First-principles data

CNH(ads) → CN(ads) + H(ads) on CoSi2(110) with mixed Co/Si termination; harmonic transition-state theory on r²SCAN+rVV10//rev-vdW-DF2 (remark: the same calculation in rev-vdW-DF2 missed its lab check on barriers); decadic logarithm of the forward rate coefficient in s⁻¹ at 200 °C 7.0; decadic logarithm of the forward rate coefficient in s⁻¹ at 300 °C 7.9; decadic logarithm of the forward rate coefficient in s⁻¹ at 400 °C 8.6; log₁₀(k_−1/s⁻¹), reverse step, per site with θ = 1 for each reacting adsorbate, T = 300 °C 6.9
elementary step CH3C(CH)OH* → CH3C(CH)O* + H* on the Si-terminated (011) surface of MnP-type RhSi (axes b < a < c); harmonic transition-state theory on rev-vdW-DF2 (remark: this method missed its lab check on barriers); decadic logarithm of the forward rate coefficient in s⁻¹ at 200 °C 8.7; decadic logarithm of the forward rate coefficient in s⁻¹ at 300 °C 9.3; decadic logarithm of the forward rate coefficient in s⁻¹ at 400 °C 9.7; log₁₀(k_−1/s⁻¹), reverse step, per site with θ = 1 for each reacting adsorbate, T = 300 °C 1.9
the reaction MoF6* + H* → MoF5* + HF* on Mo(110) precovered with 10.7 H per nm², 1.12 nm² cell; harmonic transition-state theory on optB88-vdW//rev-vdW-DF2 (remark: the same calculation in rev-vdW-DF2 missed its lab check on clean surfaces' barriers; a bond is so stretched that an adsorbate may be little more than its pieces; an adsorbed state may be short-lived; a ligand has nearly left the adsorbed molecule; may be too fast, as any rise to the separated fragments isn't counted); log10 of the forward rate constant in s⁻¹ at 200 °C, per site at unit coverages -1.5; log10 of the forward rate constant in s⁻¹ at 300 °C, per site at unit coverages 1.0; log10 of the forward rate constant in s⁻¹ at 400 °C, per site at unit coverages 2.7
the reaction CH3C(C)C(CH)CH2* + O* → CH3C(C)C(C)CH2* + OH* on Ru(10-15); harmonic transition-state theory on optB88-vdW//rev-vdW-DF2 (remark: the same calculation in rev-vdW-DF2 missed its lab check on barriers); log10 of the forward rate constant in s⁻¹ at 200 °C, per site at unit coverages -1.1; log10 of the forward rate constant in s⁻¹ at 300 °C, per site at unit coverages 1.3; log10 of the forward rate constant in s⁻¹ at 400 °C, per site at unit coverages 3.0; log₁₀(k_−1/s⁻¹), reverse step, per site with θ = 1 for each reacting adsorbate, T = 300 °C -2.6
the reaction Ti(N(CH3)2)2* → Ti(CH3NCH2)(N(CH3)2)* + H* on Al-terminated γ-TiAl(110); harmonic transition-state theory on optB88-vdW//rev-vdW-DF2 (remark: the same calculation in rev-vdW-DF2 missed its lab check on barriers; the barrier may be too low, as DFT didn't follow the whole path); decadic logarithm of the forward rate coefficient in s⁻¹ at 200 °C 8.1; decadic logarithm of the forward rate coefficient in s⁻¹ at 300 °C 8.9; decadic logarithm of the forward rate coefficient in s⁻¹ at 400 °C 9.5; log₁₀(k_−1/s⁻¹), reverse step, per site with θ = 1 for each reacting adsorbate, T = 300 °C 6.2
cleavage of hydrogen from surface-bound CHCC, with CCC and H both staying adsorbed, on Al3Ta(110) terminated by aluminum; harmonic transition-state theory on RPBE//rev-vdW-DF2; decadic logarithm of the forward rate coefficient in s⁻¹ at 200 °C -5.6; decadic logarithm of the forward rate coefficient in s⁻¹ at 300 °C -2.2; decadic logarithm of the forward rate coefficient in s⁻¹ at 400 °C 0.1; log₁₀(k_−1/s⁻¹), reverse step, per site with θ = 1 for each reacting adsorbate, T = 300 °C 1.8
surface reaction MoCl4(ads) + SiI3(ads) → MoCl3(ads) + SiClI3(ads) on Si-terminated Mo3Si(110); harmonic transition-state theory on optB88-vdW//rev-vdW-DF2 (remark: the same calculation in rev-vdW-DF2 missed its lab check on barriers); log10 of the forward rate constant in s⁻¹ at 200 °C, per site at unit coverages 1.5; log10 of the forward rate constant in s⁻¹ at 300 °C, per site at unit coverages 3.5; log10 of the forward rate constant in s⁻¹ at 400 °C, per site at unit coverages 4.9; log₁₀(k_−1/s⁻¹), reverse step, per site with θ = 1 for each reacting adsorbate, T = 300 °C 1.6
the reaction Al(C2H5)3* → Al(C2H5)2* + C2H5* on Al-terminated Al3Ti(110) precovered with 6.4 I per nm², 1.4 nm² cell; harmonic transition-state theory on RPBE//rev-vdW-DF2 (remark: the barrier may be too high, as the path starts above the reactants' lowest state; may be too fast, as any rise to the separated fragments isn't counted; the reactant is unbound in this method, so this means little); decadic logarithm of the forward rate coefficient in s⁻¹ at 200 °C -26.1; decadic logarithm of the forward rate coefficient in s⁻¹ at 300 °C -19.7; decadic logarithm of the forward rate coefficient in s⁻¹ at 400 °C -15.2
bond scission in CH2CH* to give CH2* and CH* on the N-terminated ε-TaN(10-11) slab; harmonic transition-state theory on r²SCAN+rVV10//rev-vdW-DF2 (remark: the same calculation in rev-vdW-DF2 missed its lab check on barriers); decadic logarithm of the forward rate coefficient in s⁻¹ at 200 °C 0.2; decadic logarithm of the forward rate coefficient in s⁻¹ at 300 °C 2.6; decadic logarithm of the forward rate coefficient in s⁻¹ at 400 °C 4.2; log₁₀(k_−1/s⁻¹), reverse step, per site with θ = 1 for each reacting adsorbate, T = 300 °C -3.6
reaction Ir(MeCp)(chd)* → Ir(MeCp)* + chd* on Ir(211), chd: 1,3-cyclohexadiene; harmonic transition-state theory on rev-vdW-DF2 (remark: this method missed its lab check on barriers; DFT didn't follow the whole path; an earlier saddle may be higher); decadic logarithm of the forward rate coefficient in s⁻¹ at 200 °C 7.2; decadic logarithm of the forward rate coefficient in s⁻¹ at 300 °C 8.2; decadic logarithm of the forward rate coefficient in s⁻¹ at 400 °C 8.9; log₁₀(k_−1/s⁻¹), reverse step, per site with θ = 1 for each reacting adsorbate, T = 300 °C -5.2; log10 of the probability of reaction per surface impingement from the gas at 300 °C 0.0
the reaction WCl* + H* → W* + HCl* on Si-terminated tetragonal WSi2(112); harmonic transition-state theory on r²SCAN+rVV10//rev-vdW-DF2 (remark: the same calculation in rev-vdW-DF2 missed its lab check on barriers; only an estimate, as no saddle converged); log10 of the forward rate constant in s⁻¹ at 200 °C, per site at unit coverages -18.9; log10 of the forward rate constant in s⁻¹ at 300 °C, per site at unit coverages -13.1; log10 of the forward rate constant in s⁻¹ at 400 °C, per site at unit coverages -9.1; log₁₀(k_−1/s⁻¹), reverse step, per site with θ = 1 for each reacting adsorbate, T = 300 °C 12.7
reaction cyclo[CH2CH2CH2CH2CH2CH]* → cyclo[CH2CH2CH2CH2CHCH]* + H* on Si-terminated TiSi(210) (axes b < c < a); harmonic transition-state theory on optB88-vdW//rev-vdW-DF2 (remark: the same calculation in rev-vdW-DF2 missed its lab check on barriers); decadic logarithm of the forward rate coefficient in s⁻¹ at 200 °C 6.1; decadic logarithm of the forward rate coefficient in s⁻¹ at 300 °C 7.5; decadic logarithm of the forward rate coefficient in s⁻¹ at 400 °C 8.5; log₁₀(k_−1/s⁻¹), reverse step, per site with θ = 1 for each reacting adsorbate, T = 300 °C 7.6
splitting of CH2CCCCH2* into CH2CC* and CH2C* on the scandium/silicon-terminated (010) face of ScSi (c the shortest axis, b the longest); harmonic transition-state theory on r²SCAN+rVV10//rev-vdW-DF2 (remark: the same calculation in rev-vdW-DF2 missed its lab check on barriers); decadic logarithm of the forward rate coefficient in s⁻¹ at 200 °C -1.4; decadic logarithm of the forward rate coefficient in s⁻¹ at 300 °C 1.1; decadic logarithm of the forward rate coefficient in s⁻¹ at 400 °C 2.9; log₁₀(k_−1/s⁻¹), reverse step, per site with θ = 1 for each reacting adsorbate, T = 300 °C 2.8; log10 of the probability of reaction per surface impingement from the gas at 300 °C 0.0
surface reaction SiH2I2* → SiHI2* + H* on the Ni-terminated δ-Ni2Si(100) surface (axes b < a < c); harmonic transition-state theory on optB88-vdW//rev-vdW-DF2 (remark: the same calculation in rev-vdW-DF2 missed its lab check on barriers; an adsorbate has partly split; it probably has a faster way to split); decadic logarithm of the forward rate coefficient in s⁻¹ at 200 °C 10.7; decadic logarithm of the forward rate coefficient in s⁻¹ at 300 °C 11.0; decadic logarithm of the forward rate coefficient in s⁻¹ at 400 °C 11.3
reaction chd* → cyclo[CH2CHCHCHCHCH]* + H* on Mo/N-terminated β-Mo2N(001), chd: 1,3-cyclohexadiene; harmonic transition-state theory on optB88-vdW//rev-vdW-DF2 (remark: the same calculation in rev-vdW-DF2 missed its lab check on barriers); decadic logarithm of the forward rate coefficient in s⁻¹ at 200 °C 7.8; decadic logarithm of the forward rate coefficient in s⁻¹ at 300 °C 8.8; decadic logarithm of the forward rate coefficient in s⁻¹ at 400 °C 9.5; log₁₀(k_−1/s⁻¹), reverse step, per site with θ = 1 for each reacting adsorbate, T = 300 °C 5.0; log10 of the probability of reaction per surface impingement from the gas at 300 °C 0.0
reaction Pt(Cp)* → Pt* + (Cp)* on Si-terminated PtSi(011) (axes b < a < c); harmonic transition-state theory on r²SCAN+rVV10//rev-vdW-DF2 (remark: the same calculation in rev-vdW-DF2 missed its lab check on barriers; the saddle has no imaginary mode on a rigid slab); decadic logarithm of the forward rate coefficient in s⁻¹ at 200 °C 4.6; decadic logarithm of the forward rate coefficient in s⁻¹ at 300 °C 6.3; decadic logarithm of the forward rate coefficient in s⁻¹ at 400 °C 7.4; log₁₀(k_−1/s⁻¹), reverse step, per site with θ = 1 for each reacting adsorbate, T = 300 °C 10.1